compound & symmetry & functional & result \\
\hline
Pd$_6$Te$_5$S & R32 & DFT-HSE06 & computed E$_g$ 0.00 eV \\
LaMn$_3$Ge$_2$ & P6$_3$/mmc & DFT-PBEsol & lowest optical phonon frequency at Γ (imaginary shown as negative) -131.4 cm⁻¹ \\